| compound | symmetry | theory | result |
|---|---|---|---|
| Rb3U2PuTe6 | C2/m | r2SCAN+rVV10 | density of states effective mass for electrons 6.9 m_0; conduction band effective density of states Nc at 300 K 4.6e+20 per cm³; energy offset of the next same-spin conduction band 0.00 eV; density of states effective mass of holes 14 m_0; Nv at 300 K 1.3e+21 per cm³; spacing between the uppermost valence band and the next one of like spin 0.00 eV |
| CsGaSe₂-mC64 | C2/c | r2SCAN+rVV10 | density of states effective mass for electrons 0.27 m_0; conduction band effective density of states Nc at 300 K 3.5e+18 per cm³; energy of the next conduction band above the lowest one 0.30 eV; hole mass 1.4 m_0; density of states effective mass of holes 3.0 m_0; Nv at 300 K 1.3e+20 per cm³ |
| Cs₂TiGe₃O₉ | P6₃/m | r2SCAN | density of states effective mass for electrons 2.8 m_0; conduction band effective density of states Nc at 300 K 1.2e+20 per cm³; energy of the next conduction band above the lowest one 0.04 eV; hole mass 4.6 m_0; density of states effective mass of holes 10 m_0; Nv at 300 K 8e+20 per cm³ |
| Rb3CeAc2Se6 | C2/m | r2SCAN+rVV10 | density of states effective mass for electrons 15 m_0; conduction band effective density of states Nc at 300 K 1.4e+21 per cm³; energy offset of the next same-spin conduction band 0.00 eV; energy of the opposite-spin conduction band minimum above the CBM 0.17 eV; density of states effective mass of holes 19 m_0; Nv at 300 K 2.1e+21 per cm³ |